Task: estimate the r2SCAN result for CsTmP4O12·6H2O in #15.
Answer: electron effective mass along a direction 19° from the reciprocal axis c* 0.53 m₀, conduction-band effective mass at 19° from the a axis 0.54 m₀ and electron effective mass along the b axis 0.55 m₀

Task: estimate the r2SCAN+rVV10 shifted to the HSE06 gap result for NH4Be2(BO3)F2 in R3.
Answer: n_∞ 1.48, optical dielectric constant 2.19, refractive index at a wavelength of 589 nm 1.49, long-wavelength birefringence 0.043, birefringence (λ = 589 nm) 0.045 and Abbe no. 100

Task: estimate the r2SCAN+rVV10 result for Fe2RaSe4 in #87.
Answer: computed bandgap energy 1.08 eV

Q: What does r2SCAN give for Ga2Cr2V3 in #12?
A: The average volume per atom is 13.6 Å^3/atom.

Task: estimate the r2SCAN + spin-orbit coupling result for MgCaSi2P4 in #82.
Answer: spin-splitting energy ΔE (VB) 0.00 meV and CB spin splitting 0.00 meV

Q: What does r2SCAN give for Al4NiCe in #63?
A: The B_0 is 88 GPa.

Task: estimate the r2SCAN result for BaNi2Sb2 in C2/m.
Answer: λ_dip (reflectance) 460 nm and reflectance R(λ_dip) 30 %

Q: What does r2SCAN+U give for MnTa3P6O24 in #1?
A: The m_h* at 13° from [101] is 4.8 m₀ and the m_h* at 13° from [110] is 5.6 m₀.

Q: What does r2SCAN give for Y2AgGe2 in C2/m?
A: The yttrium 4d density of states at the Fermi energy per eV per yttrium atom is 0.72, the silver 4d density of states at the Fermi energy per eV per silver atom is 0.064, the germanium 4s density of states at the Fermi energy per eV per germanium atom is 0.021 and the germanium 4p density of states at the Fermi energy per eV per germanium atom is 0.20.

Q: What does r2SCAN+rVV10 give for ordered Cs0.25K0.75ZnCl3 in #155?
A: The E_above_hull is 125 meV atom⁻¹, the E_coh per atom is 3.00 eV atom⁻¹ and the mass density is 2.23 g/cm3.

Task: estimate the r2SCAN result for AgH3F4 in R-3c.
Answer: formation energy from the elements -1.55 eV atom⁻¹

Task: estimate the r2SCAN result for Ga3MnTi4 in #25.
Answer: average QTAIM atomic volume of Ti 12.1 Å³, average QTAIM atomic volume of Mn 18.5 Å³ and average QTAIM atomic volume of Ga 20.0 Å³

Q: What does r2SCAN give for TaCa2K3O6 in #12?
A: The n(K 3p) per atom summed over filled states is 6.0, the band center ε_3p − E_VBM of occupied K states is -12.24 eV, the n(Ta 5d) per atom summed over filled states is 2.4, the band center ε_5d − E_VBM of occupied Ta states is -2.68 eV, the n(O 2p) per atom summed over filled states is 5.2 and the band center ε_2p − E_VBM of occupied O states is -1.27 eV.

Task: estimate the r2SCAN+rVV10 result for UCuBi2S6 in #146.
Answer: n(Bi 6s) per atom summed over filled states 1.9, band center ε_6s − E_VBM of occupied Bi states -10.09 eV, n(Bi 6p) per atom summed over filled states 2.1, n(Cu 3d) per atom summed over filled states 9.7, band center ε_3d − E_VBM of occupied Cu states -1.27 eV and n(U 6d) per atom summed over filled states 2.6

Task: estimate the r2SCAN+U result for CrCsF3 in #140.
Answer: Néel temperature 71 K, mean-field ordering temperature 100 K, Curie–Weiss θ 45 K, total magnon bandwidth W_mag 22 meV, fastest spin-wave speed 2.9 km s⁻¹ and lowest magnon velocity 2.0 km s⁻¹

Q: What does r2SCAN give for CuIrLa2 in #123?
A: The absorptive part of the interband relative permittivity at 3 eV is 12 and the absorptive part of the interband relative permittivity at 5 eV is 10.

Task: estimate the r2SCAN result for Li4AlNbO6 in C2.
Answer: electron effective mass m* 3.30 m₀

Task: estimate the r2SCAN result for YbZnF4 in P21/c.
Answer: n(F 2p) per atom summed over filled states 5.6 and occupied F 2p band center relative to the Fermi level -6.72 eV

Q: What does r2SCAN give for Os2CaO6 in #162?
A: The magnitude of the Os spin magnetic moment with spin-orbit coupling is 1.15 Bohr magnetons.

Q: What does r2SCAN give for Pd2Ni2Ti2HfAs4 in #6?
A: The hafnium 5d density of states at the Fermi energy per eV per hafnium atom is 0.20, the titanium 3d density of states at the Fermi energy per eV per titanium atom is 0.38, the nickel 3d density of states at the Fermi energy per eV per nickel atom is 0.16, the palladium 4d density of states at the Fermi energy per eV per palladium atom is 0.080, the arsenic 4s density of states at the Fermi energy per eV per arsenic atom is 0.004 and the arsenic 4p density of states at the Fermi energy per eV per arsenic atom is 0.071.

Task: estimate the r2SCAN result for Ru-99 Moessbauer spectrometry of Ru4BaGe4 in #87.
Answer: Ru isomer shift δ (vs. Ru metal) -0.42 mm/s, Ru quadrupole interaction eQV_zz 0.45 mm/s, EFG V_zz (Ru) 5.82 ×10²¹ V/m² and η_Q(Ru) 0.12

Q: What does r2SCAN give for Au2MgSc2 in #127?
A: The Bader partial charge averaged over Sc sites is 1.62 e, the Bader partial charge averaged over Mg sites is 1.29 e and the Bader partial charge averaged over Au sites is -2.26 e.

Task: estimate the r2SCAN result for Zn8PtPd2 in #12.
Answer: lightness (L*) 82, colour parameter a* -1, CIE b* 16 and chroma (C*_ab) 16

Q: What does r2SCAN shifted to the HSE06 gap give for PrP3O9 in #20?
A: The n_∞ is 1.61, the optical dielectric constant is 2.60, the refractive index at a wavelength of 589 nm is 1.62, the long-wavelength birefringence is 0.030, the birefringence (λ = 589 nm) is 0.031 and the Abbe no. is 74.